ordered Hf₀.₅Ti₁.₅Pd(110) surface [No. 99], 8.8 Å thin film / hybrid DFT (HSE06) / work function φ 3.90 eV
Mg5Zn4 [I4/mmm], (100) surface, 4.4 Å film / BEEF-vdW / work function φ 3.84 eV
Zn₄Ag₃Pt, thin film exposing the (110) face, ≈8-Å-thick layer / GAM / work function φ 4.26 eV
Ca2YAg [P4mm], (110) surface, 7.7 Å film / DFT (r2SCAN) / work function φ 2.87 eV